formula, functional, remark, E_ads (negative if bound) [eV], "reaction energy to form it from solid molybdenum and gaseous CH4, H2O and H2 [eV]"
Mo(CO)6 on Mo(111), r2SCAN+rVV10//rev-vdW-DF2, the same calculation in rev-vdW-DF2 missed its lab check, -5.00, 8.16